First-principles data

| formula | symmetry | system | functional | formation energy [eV] |
|---|---|---|---|---|
| Al2GaP3 | No. 21 | neutral vacant Al site (site 3 of 3), 24-atom cell, from the pure elements | PBEsol | 4.8 |